Simulation summary

| formula | symmetry | system | theory | result | experiment |
|---|---|---|---|---|---|
| triclinic Li6Be3B4O12 | No. 2 | - | r2SCAN | heat of formation -2.63 eV atom⁻¹ | - |
| monoclinic Ta3Gd12PO28 | No. 12 | - | HSE06 | bandgap calculated with spin–orbit coupling (SOC) 4.71 eV | - |
| cubic Fe16Hf6Si7 | No. 225 | - | r2SCAN | heat of formation -0.40 eV atom⁻¹ | - |
| orthorhombic SnBaS3 | No. 62 | - | r2SCAN+rVV10, without spin-orbit coupling, over all directions | CBM effective mass 0.76 m_e | - |
| Na2AgAl3(P2S6)3 | C2 | - | HSE06 | theoretical band-gap energy 3.15 eV | - |
| orthorhombic AuK2Sb | No. 63 | - | HSE06 | theoretical minimum direct band gap 1.59 eV | - |
| cubic copper(I) tetracyanoborate | No. 215 | - | DD-r2SCANH with spin-orbit coupling | theoretical band-gap energy 6.44 eV | - |
| trigonal Hf2ScN3 | No. 164 | (0001) slab | the study of adsorption in the RPA (on RPBE's orbitals and structures) | ΔE_RPA(top − best non-top site) for CO 0.66 eV | - |
| monoclinic Ir2Nd5O12 | No. 12 | - | r2SCAN | crystal density 7.72 g cm⁻³; decomposition energy (negative if stable) -20 meV/atom | - |
| monoclinic ZnCu2SiSeS3 | No. 7 | - | r2SCAN+rVV10 | atomic volume 18.4 A^3/atom | - |
| Cu2GeS3 | Imm2 | - | r2SCAN | atomic volume 18.3 A^3/atom | - |
| LiTi16Nb8Ge16 | P4/m | no spin | r2SCAN | crystal density 6.75 g cm⁻³; atomisation energy per atom 5.25 eV atom⁻¹; density of states at the Fermi level 0.464 per eV per atom | - |
| tetragonal NiRb2O2 | No. 139 | (001) slab | r2SCAN | surface energy σ 0.21 J/m² | - |
| tetragonal SnMgP2 | No. 122 | - | HSE06 | theoretical minimum direct band gap 2.15 eV; bandgap calculated with spin–orbit coupling (SOC) 2.13 eV | - |
| tetragonal In4MgSc3 | No. 139 | - | r2SCAN | atomic volume 22.1 A^3/atom | - |
| ThZn2 | P6/mmm | (10-12) surface | r2SCAN+rVV10 | electron work function 3.47 eV | - |
| orthorhombic Co5LaP3 | No. 63 | face: (0 0 1) | a learned potential, on slabs that it relaxed and DFT didn't | weighted surface energy ⟨γ⟩ from the Wulff construction (slabs optimised with an ML potential, not with DFT) 2.17 J/m²; percentage area of the dominant form in the equilibrium habit, from slabs optimised with a machine-learned interatomic potential and not DFT 18 %; flatness of the Wulff construction from slabs optimized with a machine-learned interatomic potential and not with DFT 1.002; elongation of the Wulff polyhedron based on surface slabs relaxed by a machine-learned force field instead of DFT 1.03; Wulff shape sphericity (MLIP-relaxed slabs, no DFT relaxation) 0.97; area fraction of {001} facets in the Wulff shape (MLIP-relaxed slabs, no DFT relaxation) 5 % | - |
| wurtzite gallium(III) phosphide | - | - | r2SCAN, without spin-orbit coupling, averaged at 300 K, over all directions | mean hole effective mass mh* 0.61 m_e | GaP (F-43m): hole mass 0.5 m_e (mean value) |
| hexagonal Ti4GeN3 | No. 194 | (10-10) slab, slab: large | r2SCAN | r²SCAN adsorption energy of H -0.07 eV; r²SCAN adsorption energy of N -1.01 eV; r²SCAN adsorption energy difference ΔE_H* − ΔE_N* 0.939 eV | - |
| tetragonal AgRhMg2 | No. 123 | - | r2SCAN+rVV10 | heat of formation -0.36 eV atom⁻¹ | - |
| rhombohedral AlCo2Fe2 | No. 166 | - | r2SCAN | net spin moment 1.70 μB/atom | - |
| Ag2In2Te3S | C2 | - | r2SCAN | crystal density 5.68 g cm⁻³; decomposition energy (negative if stable) 16 meV/atom; atomisation energy per atom 2.95 eV atom⁻¹ | - |
| orthorhombic Au3Cu5 | No. 65 | - | r2SCAN | bulk modulus K 158 GPa | - |
| orthorhombic ZrGa12In8La11O48 | No. 22 | - | r2SCAN | modulus of rigidity 64 GPa; elastic modulus 168 GPa | - |